Computed values

When a single Rh adatom at an A step (with a square microfacet), with Ta in every second site of its edge, of Rh(111) is calculated with r2SCAN+rVV10 (remark: the slab's magnetism may be an artefact; the added element's arrangement is assumed), the step attachment energy at the ascending step edge, relative to the terrace (negative if bound to the step) is -1.538 eV.

When a single Cu adatom at a close-packed step on Cu(100) with Ta in every other edge site is calculated with PBEsol (remark: the added element's arrangement is assumed), the step attachment energy at the ascending step edge, relative to the terrace (negative if bound to the step) is -0.475 eV.

We ran PBEsol on a single Ir adatom at a B-type step on Ir(111) with 50% Sn in the edge row, at every other site (remark: the adatom is metastable, as it's lower once it enters or rearranges the surface; the added element's arrangement is assumed) and found that its step attachment energy at the ascending step edge, relative to the terrace (negative if bound to the step) is -1.170 eV.

We ran r2SCAN+rVV10 on a single Ru adatom at a B step (with a triangular microfacet) of Ru(0001) (remark: the program warned about an electronic state; functionals disagree on its spin; the slab's magnetism may be an artefact) and found that its step attachment energy at the ascending step edge, relative to the terrace (negative if bound to the step) is -0.683 eV.